According to DFT (PBE), La1 Li2 Sb1 [Fm-3m, #225] has a mean atomic volume of 21.1 A^3/atom.